At the scalar-relativistic LDA level, a pair of neutral Ru and Ir atoms in vacuum (lowest state identified, atoms colliding head-on, vs. initial relative kinetic energy) (remark: not checked against measurements) shows a distance of closest approach at 300 eV of 0.954 Å, a distance of closest approach at 1000 eV of 0.728 Å and a distance of closest approach at 3000 eV of 0.535 Å.
At the scalar-relativistic CCSD(T) level, a pair of neutral Kr and Hg atoms in vacuum (lowest state identified, atoms colliding head-on, vs. initial relative kinetic energy) (remark: not checked against measurements) shows a distance of closest approach at 1000 eV of 0.713 Å and a distance of closest approach at 3000 eV of 0.519 Å.